First-principles data

Formula	Case	Functional	Remark	Result
polar orthorhombic (Pca21) ZrO2	(111) film at +3% biaxial strain, uniform polarization reversal with oxygen crossing the cation planes, through Pbcm	r2SCAN+rVV10	not checked against measurements	energy barrier for polarization reversal 162.8 meV per formula unit; half the switched polarization along c 74.7 μC/cm2; out-of-plane spontaneous polarisation 42.1 μC/cm2
Pca21-phase Hf0.5Zr0.5O2 with germanium on 6.25% of its cation sites and charge-uncompensated vacancies on 3.12% of its O sites	zero stress, single Hf15Zr15Ge2O62 SQS, homogeneous polarization switching via Pbcm, O ions crossing the cation planes	DFT (LDA)	not checked against measurements	energy barrier for polarization reversal 135.4 meV per formula unit; energy offset of the reversed-polarization state from the starting state, without dopant migration 0.3 meV per formula unit; half the switched polarization along c 70.1 μC/cm2
polar orthorhombic (Pca21) HfO2 with Ce on 12.5% of the cation sites	stress-free, one quasi-random Hf28Ce4O64 cell, uniform polarization reversal with oxygen crossing the cation planes, through Pbcm	DFT-r2SCAN	not checked against measurements	energy barrier for polarization reversal 174.4 meV per formula unit; energy offset of the reversed-polarization state from the starting state, without dopant migration -0.2 meV per formula unit; half the switched polarization along c 72.5 μC/cm2
polar Pca2₁ phase of ZrO2 with 6.25 cat.% Ge	uniform switching through the tetragonal structure, (111) film, ε_biax = -2%, one quasirandom Zr30Ge2O64 cell	DFT-PBEsol	not checked against measurements	energy barrier for polarization reversal 4.9 meV per formula unit; energy offset of the reversed-polarization state from the starting state, without dopant migration -3.3 meV per formula unit; half the switched polarization along c 47.2 μC/cm2
polar Pca2₁ phase of Hf0.5Zr0.5O2 with 6.25 cat.% Ce	zero stress, single Hf15Zr15Ce2O64 SQS, homogeneous polarization switching via Pbcm, O ions crossing the cation planes	DFT-r2SCAN	not checked against measurements	energy barrier for polarization reversal 158.6 meV per formula unit; energy offset of the reversed-polarization state from the starting state, without dopant migration 0.1 meV per formula unit; half the switched polarization along c 69.9 μC/cm2
Sn-doped wurtzite Zn0.67Mg0.33O with Sn on 2.08% of cation sites and charge-compensating vacancies on 2.08% of cation sites	zero stress, single Zn30Mg16SnO48 SQS, homogeneous polarization switching via the nonpolar h-BN-like phase	DFT (LDA)	not checked against measurements	energy barrier for polarization reversal 25.8 meV per formula unit; energy offset of the reversed-polarization state from the starting state, without dopant migration 2.7 meV per formula unit; half the switched polarization along c 75.2 μC/cm2
GaN in the wurtzite structure	stress-free, lowest unconstrained path found for polarization reversal in 48 formula units	HSE06 on r2SCAN+rVV10 geometries	not checked against measurements	energy barrier for polarization reversal 116.4 meV per formula unit
polar orthorhombic (Pca21) ZrO2 with Ni on 6.25% of the cation sites and compensating vacancies on 3.12% of the O sites	zero stress, single Zr30Ni2O62 SQS, homogeneous polarization switching via Pbcm, O ions crossing the cation planes	r2SCAN+rVV10	not checked against measurements	energy barrier for polarization reversal 142.6 meV per formula unit; energy offset of the reversed-polarization state from the starting state, without dopant migration 27.8 meV per formula unit; half the switched polarization along c 70.5 μC/cm2
polar orthorhombic (Pca21) Hf0.5Zr0.5O2 with Ce on 6.25% of the cation sites	(001) film at -3% biaxial strain, one quasi-random Hf15Zr15Ce2O64 cell, uniform polarization reversal through the tetragonal structure	DFT-r2SCAN	not checked against measurements	energy barrier for polarization reversal 53.7 meV per formula unit; energy offset of the reversed-polarization state from the starting state, without dopant migration 2.7 meV per formula unit; half the switched polarization along c 59.1 μC/cm2
polar orthorhombic (Pca21) HfO2 with Ca on 3.12% of the cation sites and compensating vacancies on 1.56% of the O sites	biaxially strained (+1%) (111) film, single Hf31CaO63 SQS, coherent polarization reversal by exchange of the polar and nonpolar spacer layers	DFT-r2SCAN	not checked against measurements; another path to the same state is lower	energy barrier for polarization reversal 59.6 meV per formula unit
polar orthorhombic (Pca21) HfO2 with Nd on 6.25% of the cation sites and compensating vacancies on 1.56% of the O sites	zero pressure, single Hf30Nd2O63 SQS realization, uniform (no nucleation or domain walls) switching through the tetragonal phase	DFT (LDA)	not checked against measurements; the tetragonal structure is distorted	energy barrier for polarization reversal 49.6 meV per formula unit; energy offset of the reversed-polarization state from the starting state, without dopant migration 32.4 meV per formula unit; half the switched polarization along c 51.0 μC/cm2
Pca21-phase Hf0.5Zr0.5O2 with tin on 6.25% of its cation sites and charge-uncompensated vacancies on 1.56% of its O sites	zero stress, single Hf15Zr15Sn2O63 SQS, homogeneous polarization switching via Pbcm, O ions crossing the cation planes	DFT-PBEsol	not checked against measurements	energy barrier for polarization reversal 142.6 meV per formula unit; energy offset of the reversed-polarization state from the starting state, without dopant migration 1.5 meV per formula unit; half the switched polarization along c 67.2 μC/cm2